Calculated properties

At the r²SCAN level, interstitial oxygen in magnesium oxide (MgO) (+1 charge state, C_2h symmetry) shows a bond length O-O (at the defect) of 1.362 Å and a net spin moment of 1 μB.

At the r2SCAN+rVV10 level, an O atom (in C3H9O5Si; bonded to O and Si) of the adsorbed product of the step O-SiMe(OMe)2* + O3 → O-Si(OMe)2(OOOMe)* (earlier: SiMe(OMe)3 binds at O-H and loses OMe as MeOH) on α-cristobalite SiO2(101) slab with single (Q3) silanols at a coverage of 4.9 nm⁻² (θ = 0.61 nm⁻²) (remark: the product may have lower forms) shows a bond length O-O of 1.52 Å, a bond length O-Si of 1.65 Å and a height above the adsorbate-free surface's top heavy atom of 2.4 Å.

According to HSE06 at r2SCAN's lattice, zirconium incorporated on the hafnium sublattice next to interstitial oxygen in ferroelectric orthorhombic hafnium oxide (q = 0, 3-coordinate O site, point group C1) has a bond length O-O (at the defect) of 1.418 Å.

According to HSE06 at r2SCAN's lattice, interstitial oxygen next to interstitial oxygen in monoclinic zirconia (P21/c) (q = +1, 3-coordinate O site, point group C1) has a bond length O-O (the shortest at the defect) of 1.347 Å and a bond length O-O (the 2nd shortest at the defect) of 1.446 Å.

According to RPBE at r2SCAN's lattice, interstitial O next to interstitial O in HfZrO4 (Pc) (polar orthorhombic phase, Hf and Zr in alternate (001) planes, charge +2, at a 3-fold site of O, C1 symmetry) (remark: the structure may be metastable in r2SCAN) has a bond length O-O (the 3rd shortest at the defect, 96-site cell, one k-point) of 1.495 Å, a bond length O-O (the 2nd shortest at the defect, 96-site cell, one k-point) of 1.476 Å and a bond length O-O (the shortest at the defect, 96-site cell, one k-point) of 1.468 Å.

At the r2SCAN+rVV10 level, an O atom (in O2; bonded to O, and to Si of the surface) of reacted O3 (split into O2 (on Si) and H2NO (with NH2 from the slab, with no bond to the surface)) on NH2-, OH- and NH-terminated amorphous Si2N2O (1.7, 3.4 and 3.4 per nm², respectively) (θ = 0.85 nm⁻²) (remark: one small patch, and a learned potential made the glass; the surface is metastable, as it has a lower form; other products may be lower) shows a bond length O-O of 1.40 Å, a bond length O-Si (to the surface) of 1.68 Å and a height above the adsorbate-free surface's top heavy atom of -0.1 Å.